First-principles data

Compound & Symmetry & Case & Theory & Result \\
\hline
Ag$_2$PdSn & Pm & +2% biaxial strain in the (001) plane, other dimensions held & SevenNet-l3i5 (machine-learned potential) & strain-induced change in total energy 8.500 meV per atom; mean in-plane normal stress in the tension-positive convention 3.473 GPa \\
Al$_4$PAs$_3$ & Amm2 & +1.8% shear strain between [001] and [010] & r²SCAN+rVV10 & strain-induced change in total energy 1.341 meV per atom; shear stress τ 1.082 GPa \\
LaSc2S4I & P4/mmm & - & MS2 & calculated electronic band gap 0.99 eV \\
HfSn3O8 & P2/m & on the lattice of HfTi3O8 & PBEsol & directional harmonic mean hole mass ⟨1/m$_h$*⟩⁻¹ 1.911 m_e \\